First-principles data

Ni(C4H13N3)(H2O)3²⁺ (aq), octahedral, triplet, ligand bound by 3 amine N; ligand, in any protonation state: diethylenetriamine | B3LYP-D4/C-PCM with no outer waters | O–H bond length for the most positively charged H 0.971 Å | zero-point energy 697.8 kJ/mol | nickel coordination number (CN) 6
Ta on the Ti site at the (011) twin boundary in C54 TiSi2, 1 solute atom per 1.13 nm², axes chosen with a < b < c | r²SCAN (remark: not checked against measurements) | minimum segregation energy over all sites, relative to a substitutional site in bulk TiSi2 (negative if bound) 0.07 eV
amorphous WO3 with 4.1 OH per nm² (a model of tungsten's native oxide), full inhibitor layer of butanethiol (bound by BuSH + OH* → C4H9S* + H2O), 1.46 nm² cell, 4.1 molecules per nm² | HSE06-D3(BJ)//r2SCAN+rVV10 (remark: r2SCAN+rVV10 missed its lab check on layers' densities and losses; one patch of a glass that a learned potential made; the full layer is unfavourable at 200 °C and 100 Pa; this layer may not form) | mean ΔE_rxn per molecule 0.02 eV | reaction energy for re-adsorption of the most weakly bound molecule 0.11 eV
hcp Ru(0001) / B20 CoSi(001) junction, from bottom to top, interface supercell of 15:5 surface cells, strain no more than 1.2%, close-packed rows 3° off those of the crystal before | r²SCAN (remark: this method missed its lab check; an idealized interface) | work of adhesion between lower Ru and upper CoSi 3.62 J/m²
reaction TaCp(CO)4* → Ta(CO)4* + (Cp)* on Al-terminated Al3Ta(110) | harmonic transition-state theory on RPBE//rev-vdW-DF2 (remark: the reactant is unbound in this method, so this means little) | log10(k_1/s⁻¹), forward step, T = 200 °C 8.0 | log10(k_1/s⁻¹), forward step, T = 300 °C 9.0 | log10(k_1/s⁻¹), forward step, T = 400 °C 9.6
gaseous AlCl2(AsH3), name: (arsine)dichloroaluminium | binary-encounter-Bethe (BEB) theory on Hartree-Fock orbitals with an ωB97M-V threshold (remark: not checked against measurements) | k_iz (Maxwellian, T_e = 2 eV) 7.6e-16 m³/s | k_iz (Maxwellian, T_e = 3 eV) 4.6e-15 m³/s | k_iz (Maxwellian, T_e = 5 eV) 2.5e-14 m³/s | k_iz (Maxwellian, T_e = 10 eV) 1.1e-13 m³/s
Ru atom inserted into amorphous Ru80P20, inserted into the largest voids, then relaxed, average over sites | r²SCAN (remark: not checked against measurements; a learned potential made the glass) | solution energy with bulk ruthenium as the reference state 0.74 eV | E_sol at the saddle point of the easiest hop, referenced to bulk Ru 2.09 eV
CuAu-type In0.5Ga0.5As, iridium dopant on a gallium site, spin magnetic moments of 0 and 1 μB in charge states +2 and +1, respectively | r²SCAN (remark: one charge would lose its carrier to a band; such values missed their lab check) | emission bandwidth at 0 K for electron capture by a center of charge +2 0.10 eV
dicobalt hexacarbonyl tert-butylacetylene adsorbed on amorphous SiO2 with 4.1 Si-CH3 per nm², coverage 0.69 per nm², intact | ωB97M-V//r2SCAN+rVV10 (remark: not checked against measurements; one small patch, and a learned potential made the glass) | adsorption energy (negative if bound) -0.78 eV
Si(100)-(2×1), with one H on each dimer atom, Ga atom (in C2H6Ga; bonded to 2 C, and to Si of the surface) of reacted GaMe3 (split into C2H6Ga (on Si) and CH3 (on Si)), coverage 0.85 per nm² | r2SCAN ΔSCF on r2SCAN+rVV10 geometries (remark: its lab check passed, but had no case like this; its calibration, in a metal, may not carry over; other products may be lower) | gallium 2p3/2 ionisation energy referred to the adsorbate-free surface's vacuum level after calibration against a single measured line 1121.98 eV
Si44O66 model of amorphous SiOₓ with x = 1.5, reaction Si-Si + H2O → Si-OH + H-Si of one molecule with one Si-Si bond, at one 2.42 Å bond picked for a low transition state and for a low product, with the attacked Si bonded to 2 O and 2 Si, and the leaving Si to 2 O and 2 Si at angles of 102°, 111° and 117° to the bond | r2SCAN on r2SCAN+rVV10 geometries (remark: barely checked against measurements; the glass is a bond-switching model; probably about 0.2 eV too low, to judge by coupled cluster on molecules) | barrier height ΔE‡ relative to the infinitely separated molecule and glass 1.18 eV | activation energy E_a from the lowest-energy pre-reaction state at the bond 1.35 eV
the reaction RuCp2* → Ru(Cp)* + (Cp)* on Al-terminated RuAl(100) | harmonic transition-state theory on RPBE//rev-vdW-DF2 (remark: the saddle is mainly another motion than the bond's breaking) | lg(k_rev/s⁻¹) at 300 °C, site-normalised, unit coverages -19.2 | log10 of the reaction probability per gas-surface collision at 300 °C -22.7
aqueous reaction H3PO4 + Sc(OH)2(NHSc(OH)2(H2O))(H2O) → Sc(OH)2(OP(O)(OH)2)(H2O) + Sc(OH)2(NH2)(H2O), un-ionized molecules at 1 M in pure water, without explicit solvation | DLPNO-CCSD(T)/CBS//B3LYP-D4 plus ωB97M-V/SMD solvation (remark: checked against only a few measurements) | ΔG at 25 °C -107.6 kJ/mol
cod adsorbed on Al/Ir-terminated IrAl(110), cod: 1,5-cyclooctadiene | rev-vdW-DF2 (remark: this method missed its lab check on binding energies) | adsorption free energy in the harmonic approximation at 200 °C and 10 Pa -0.38 eV | adsorption free energy in the harmonic approximation at 300 °C and 10 Pa -0.08 eV | adsorption free energy in the harmonic approximation at 400 °C and 10 Pa 0.22 eV
aqueous conversion of [Ce(NO3)(H2O)8]²⁺ (capped square antiprismatic, doublet, ligand bound by 1 O) to [Ce(NO3)(H2O)6]²⁺ (dodecahedral, doublet, ligand bound by 2 O), balanced by liquid water; ligand, in any protonation state: nitrate | LC-ωPBE-D3(BJ)/SMD//B3LYP-D4 with no outer waters (remark: not checked against measurements) | ΔG°(25 °C) -20.5 kJ/mol
tetragonal dititanium nitride (space group P42/mnm), vacancy-mediated tungsten diffusion, replacing titanium, with a titanium-site vacancy as its partner | r²SCAN | μ(W) at the transition state 0.0 μ_B | relaxation volume at the saddle point -1.9 Å^3 | shortest W-N interatomic distance at the saddle point 2.00 Å | shortest W-Ti interatomic distance at the saddle point 2.53 Å